Computed values

Task: estimate the PBE0@PBE result for sinoite (disilicon dinitride oxide).
Answer: calculated min. direct gap 7.258 eV

Task: estimate the PBEsol result for WNbCSi (P3m1) (remark: doubtful).
Answer: resistivity ρ at 300 K 74.8 uOhm cm